First-principles data

Within r2SCAN+rVV10, CdSnSSe (P63mc) (remark: doubtful) is found to have an electron effective mass of 0.77 m_0.

Rb3CoH6 (Fm-3m, no. 225) was studied in LAK, where its electron effective mass equals 0.77 m_0.

Within DFT (r2SCAN), bromellite (BeO) (-1.2% axial strain in the [1-100] direction) is found to have an electron effective mass of 0.59 m_0.

C32H30O8S2 (P-1) (at 0.5 GPa) was studied in HISS (remark: doubtful: the k-points may have missed a band edge, or a crossing of bands), where its electron effective mass equals 3.61 m_0.

Within BEEF-vdW, Li2HgSnS2Se2 (Fmm2, no. 42) is found to have an electron effective mass of 0.18 m_0.

Within DFT-LDA, CaOF (C2/m) (+3.6% biaxial strain in the (001) plane) is found to have an electron effective mass of 1.09 m_0.

Cd5Be3S7Te (Cm, no. 8) was studied in DFT (PBEsol), where its electron effective mass equals 0.19 m_0.

W3MoO12 (I4mm) (+2% biaxial strain in the (110) plane, other dimensions held) was studied in DFT (PBEsol) (remark: doubtful), where its electron effective mass equals 0.23 m_0.

Within optB86b-vdW, MgCdCl2 (C2/m) (remark: doubtful) is found to have an electron effective mass of 0.17 m_0.

Within DFT (PBEsol), MgCr3VSe8 (R3m, no. 160) is found to have an electron effective mass of 1.31 m_0.

CBrAs (R3m, no. 160) was studied in GLLB-SC (remark: doubtful), where its electron effective mass equals 1.50 m_0.

Within DFT (r2SCAN), CdHgZn6Te8 (Cm, no. 8) (-1.5% axial strain in the [010] direction) is found to have an electron effective mass of 0.10 m_0.